Simulation summary

optB88-vdW//rev-vdW-DF2 run on reaction Ru(CH2CHCH2)2(cod)* → Ru(CH2CHCH2)(cod)* + CH2CHCH2* on Ru(0001) precovered with 10.1 H per nm², 1.59 nm² cell, cod: 1,5-cyclooctadiene (remark: the same calculation in rev-vdW-DF2 missed its lab check on clean surfaces' barriers; the search may have missed a lower arrangement of the layer; any barrier to entering the layer is left out) finished: transition-state energy relative to the gas-phase reactant = -0.62 eV
r2SCAN+rVV10//rev-vdW-DF2 run on decomposition of surface-bound CH3CH2OH to surface-bound CH3CHOH and H on Rh(111) with 3.0 coadsorbed CH2CHCH2 per nm², surface cell area 1.01 nm² (remark: the same calculation in rev-vdW-DF2 missed its lab check on clean surfaces' barriers; any barrier to entering the layer is left out; the slab's lower magnetic state isn't used) finished: transition-state energy relative to the gas-phase reactant = -0.06 eV
RPBE//rev-vdW-DF2 run on N2H4* → 2 NH2* at an Mo(110) surface covered beforehand by 2.3 (EtCp) per square nanometre, surface cell area 1.75 nm² (remark: any barrier to entering the layer is left out) finished: transition-state energy relative to the gas-phase reactant = 0.73 eV
r2SCAN+rVV10//rev-vdW-DF2 run on Si3H8(ads) → SiH3SiHSiH3(ads) + H(ads) on Si-terminated TaSi2(10-12), CH3O-precovered at 7.9 nm⁻², surface cell area 1.53 nm² (remark: the same calculation in rev-vdW-DF2 missed its lab check on clean surfaces' barriers; the layer has a lower arrangement that the search missed; the surface itself rearranges; counts from the reactant's rearranged layer; the top may be too high, as its layer is in a higher form than the reactant's; the search may have missed a lower arrangement of the layer; may include a further rebuilding of the surface; getting through the layer probably has a higher barrier; only an estimate, as no saddle converged; further bonds break past the saddle) finished: transition-state energy relative to the gas-phase reactant = 1.07 eV